DFT results

Within PBEsol + harmonic transition-state theory on rescaled r²SCAN geometries and vibrations, Br migration by the interstitial mechanism in CoSi (P213) (on the way Br takes a site of Co and pushes that atom out) (remark: not checked against measurements; the small cell strains the interstitial, raising its energy; the small cell strains the saddle, raising its energy; one saddle of the network is mostly a move of host atoms, with an assumed prefactor; an unconverged hop may be higher; most of the impurity would be trapped at vacancies, so a measured diffusivity would be lower) is found to have a base-10 logarithm of the diffusivity D (m²/s) at 100 °C of -20.6, a base-10 logarithm of the diffusivity D (m²/s) at 400 °C of -14.7, a base-10 logarithm of the diffusivity D (m²/s) at 800 °C of -12.0, a diffusion E_a (local Arrhenius slope, 400 °C) of 0.97 eV and a log₁₀ of the diffusivity prefactor in m²/s at 400 °C of -7.4.
The band of the C-C stretch of CH2 bonded to C and Si (mixed with the rock of CH3 bonded to C; C-C stretch of CH3 bonded to C; the lower in wavenumber of 2 such; one mode per cell) at the reacting site after the step N-H* + Si(nPr)Cl3 → N-Si(nPr)Cl2* + HCl on β-Si₃N₄(0001) with surface densities of 6.0 nm⁻² for NH₂ and 6.0 nm⁻² for NH (1.5 nm² cell) was studied in r²SCAN+rVV10 (remark: not checked against measurements; the product may have lower forms), where its integrated IR absorption intensity per cell, polarised along the surface normal equals 0.0 km/mol.
a bilayer of GaSe-type GaInS2 (S-In-Ga-S from the bottom) on SnS2 with its upper layer shifted 7/12 of the cell's long diagonal from AbC CbbC stacking (sites lettered from the bottom, anions in capitals, strained to a common lattice, AbC AccA is at 1/3) was studied in r²SCAN+rVV10 (remark: not checked against measurements), where its energy relative to AbC AccA stacking equals 13.52 meV per unit cell, its vertical distance between the nearest atomic planes of adjacent layers equals 3.166 Å and its out-of-plane potential difference (top minus bottom, in vacuum) equals 427.3 mV.
A Mo atom (in ClMoO2; bonded to 2 O and Cl, and to C of the surface) of the adsorbed product of the step C-H* + MoO2Cl2 → C-MoO2Cl* + HCl on diamond(111) slab whose top C atoms each bear a single H (coverage 1.14 per nm²) was studied in HSE06 ΔSCF on r²SCAN+rVV10 geometries (remark: its lab check passed, but had no case like this; its calibration, in a metal, may not carry over; the product may have lower forms; less sure, as electrons probably drifted into a level that the hole pulls down; functionals disagree widely; less sure for a transition metal in a compound), where its Mo 3d5/2 binding energy (referenced to the vacuum level of the adsorbate-free surface, calibrated to one measured line) equals 236.17 eV.
heavily Sc-doped GaN (P6₃mc) at a doping level of 6.1×10²⁰ cm⁻³ (1.39% of Ga replaced) (periodic array of neutral dopants, at the undoped r2SCAN lattice, no spin-orbit coupling) was studied in LAK on r²SCAN geometries (remark: not checked against measurements), where its electron–dopant scattering potential (rms matrix element × cell volume) for states 0.40 Å⁻¹ apart and 0.65 eV from the band edge equals 33 eV Å³.
the reaction CH3CH(CH3)NH2* → CH3CH(CH3)NH* + H* on Ni/Si-terminated NiSi(010) (axes b < a < c) was studied in harmonic transition-state theory on r²SCAN+rVV10//rev-vdW-DF2 (remark: the same calculation in rev-vdW-DF2 missed its lab check on barriers), where its log10 of the rate constant of the forward reaction in s⁻¹ at 200 °C equals 7.2, its log10 of the rate constant of the forward reaction in s⁻¹ at 300 °C equals 8.2, its log10 of the rate constant of the forward reaction in s⁻¹ at 400 °C equals 8.9, its log10 of the reverse rate constant in s⁻¹ at 300 °C, per site at unit coverages equals 4.0 and its log10 γ at 300 °C, γ = reaction probability per gas-surface collision equals 0.0.
Within rev-vdW-DF2//r²SCAN+rVV10, the reaction 1/2 N2(g) → N(surface) on initially bare Ge(100), with buckled dimers (p(2×2)), after adsorbing 9.4 N per nm² (1.28 nm² cell) (remark: r2SCAN+rVV10 missed its lab check on metals; a rebuilt layer, which a real surface needn't reach) is found to have a mean differential reaction energy over the coverage step from 6.2 per nm² to this coverage of 0.13 eV.
Within BEEF-vdW on rev-vdW-DF2 geometries, an ordered monolayer of the carboxylic acid C7H6O2 (R-COOH → RCOO* + ½ H2, R = phenyl) on theta-TaN(0001) terminated by Ta (remark: not checked against measurements; the uncoated surface has a lower, rebuilt form; a small difference, which magnifies errors; at one density or more, a carboxylate has bent over, and binds through its carbon too; at one density or more, a ring has leant over, and binds through its carbons) is found to have a differential reaction energy per molecule from 3.36 to 3.84 molecules/nm² (negative = favorable) of -2.4 eV.
Within HSE06 on r²SCAN+rVV10 geometries, (In, Lu)-codoped AlN in the rocksalt structure (8.33% and 8.33% of cation sites, respectively) (stress-free, one quasi-random Al40In4Lu4N48 cell) (remark: this method missed its lab check) is found to have a computed band gap (counting any defect levels) of 4.47 eV.
Within DFT-HSE06, a pair made of O-site C and Zr-site Y in ordered Hf₀.₅Zr₀.₅O₂ (Pc, No. 7) (an ordered alloy, in its lowest form at each charge) (remark: not checked against measurements) is found to have a defect relaxation volume in charge state -1 at E_F = E_VBM of 10.1 Å3, a relaxation volume in charge state -1 with the Fermi level at the conduction band minimum of 8.4 Å3, a linear strain dependence of the formation energy under in-plane biaxial tension on (001), defect charge -1, Fermi level pinned at the valence band edge of -82 meV/% and a dE^f/dε under [100] uniaxial tension, charge state -1, E_F = E_V of -56 meV/%.
Within ωB97X-D3(BJ), the transition state of the gas-phase oxidative addition Rh(hfac)(CO)2 + Si2H6 → Rh(SiH3)2(hfac)(CO)2 (singlet path; hfac: hexafluoroacetylacetonate) is found to have a breaking Si-Si bond distance of 2.44 Å, a Mayer bond index of the cleaving Si–Si bond of 0.74, a shorter forming Rh-Si bond length of 2.63 Å, a Rh-Si Mayer bond order of the shorter forming bond of 0.40, a r(Rh–Si) of the longer forming bond of 2.79 Å and a MBO(Rh-Si), longer forming bond of 0.32.
A pair made of Zn-site Al and Zn-site Li in IGZO (P2/m, No. 10) (with its cations ordered, net spin 1 μB at charge +1 and 0 μB at charge 0) was studied in HISS (remark: from an extrapolated curve; such barriers missed their lab check, and real ones can be far lower), where its electron capture barrier from Marcus theory (initial charge state +1) equals 0.43 eV, its classical hole capture barrier at charge 0 from the configuration coordinate diagram equals 0.12 eV and its Marcus activation energy for hole capture by the defect in charge state 0 equals 0.10 eV.
Within r²SCAN+rVV10, a slab of hexagonal wurtzite AlN(0001) in contact on both sides with the (0001) surface of short-circuited ruthenium electrodes (8 cation planes thick, hcp Ru strained to fit the film, abrupt single-domain model, with 2/3 N added for each outermost cation at its top interface, polarized toward the top interface, planes counted from the interface that the polarization points away from) (remark: not checked against measurements) is found to have an out-of-plane polar off-centering of cations relative to anions in cation plane 7 of 0.59 Å and an out-of-plane polar off-centering of cations relative to anions in cation plane 8 of 0.59 Å.
the chlorine atom adsorbed on the (101̄0) surface of ruthenium (1.4 Cl atoms/nm², most stable site) was studied in rev-vdW-DF2, where its Δr_max (host atoms) equals 0.07 Å and its E_strain(host) equals 0.07 eV.
Within DD-r²SCAN, La-site Co in hexagonal lanthanum oxide (net spin 3 μB at charge -1 and 2 μB at charge -2, in a metastable form at charge -1) (remark: it has rearranged away from the named sites) is found to have a (−/2−) CTL above the VBM of 4.75 eV and a (−/2−) CTL below the CBM of 1.28 eV.
BAs (F-43m) with 3.12% of the B atoms replaced by Mg (1.1×10²¹ cm⁻³) (periodic array of neutral dopants, at the undoped r2SCAN lattice, no spin-orbit coupling) was studied in DFT-r2SCAN (remark: not checked against measurements), where its number of free holes per dopant atom equals 1.